## ClCu₆IrO₈ (Fm3̄m, No. 225)
r2SCAN meta-GGA results
magnetization M: 0.00 μB/atom

## O₄PdPu (P2₁/c, No. 14)
r2SCAN meta-GGA results
magnetization M: 0.00 μB/atom